Simulation summary

At the DFT-r2SCAN level, Si [Fd-3m] (in uniaxial strain normal to (100), lateral lattice held) shows a distance between the Si-Si neighbours that the load stretches most (at 0% tensile strain) of 2.356 Å, a distance between the Si-Si neighbours that the load stretches most (at 1.2% tensile strain) of 2.365 Å, a distance between the Si-Si neighbours that the load stretches most (at 3% tensile strain) of 2.379 Å, a distance between the Si-Si neighbours that the load stretches most (at 6% tensile strain) of 2.404 Å, a distance between the Si-Si neighbours that the load stretches most (at 9% tensile strain) of 2.428 Å and a distance between the Si-Si neighbours that the load stretches most (at 12% tensile strain) of 2.453 Å.